Formula; Space group; Method; Volume per atom [Å^3/atom]
Au2PbO5; Imma; r²SCAN+rVV10; 15.9